First-principles data

Compound	Case	Theory	Remark	Result
a free-standing (001) film of 4 cation layers cut from monoclinic (P21/c) HfO2	with 2 × (O replaced by 2 F) on each face per 26 Å² cell	r2SCAN on r2SCAN+rVV10 geometries	not checked against measurements	γ_surf (mean of both faces, relative to the crystal and free HF and H2O at 0 K) -1.1 J m⁻²; total energy referenced to the monoclinic (P21/c) bulk crystal and isolated HF and H2O at T = 0 K -449.6 meV per cation; energy of the exchange reaction between the bare film and HF, evolving H2O, per O replaced by 2 F (negative if exothermic) -2.332 eV; magnitude of the vacuum-level step across the film 0.00 eV
freestanding (100)-oriented Hf0.5Zr0.5O2 thin film 6 cation layers thick, cut from the ferroelectric orthorhombic Pca2_1 phase	polar axis along c, alternating Hf and Zr planes, 2 HCl adsorbed per 26 Å² surface cell on each side	HSE06 on r2SCAN+rVV10 geometries	not checked against measurements	γ_surf (mean of both faces, relative to the crystal and free HCl at 0 K) 0.0 J m⁻²; formation energy relative to monoclinic P21/c bulk and gas-phase HCl at 0 K 75.3 meV per cation; ΔE_bulk of the parent phase relative to the m-phase (P21/c) 66.5 meV per cation; adsorption energy per HCl relative to the bare film (negative if favorable) -1.126 eV
m-ZrO2 (111) slab in vacuum (P21/c, 5 cation layers)	after in-plane lattice relaxation, areas referred to the as-cut slab, bare surfaces	PBEsol on r2SCAN+rVV10 geometries	not checked against measurements	γ_surf (mean of both faces) 1.2 J m⁻²; energy above the bulk monoclinic (P21/c) polymorph 374.6 meV per cation; magnitude of the vacuum-level step across the film 0.00 eV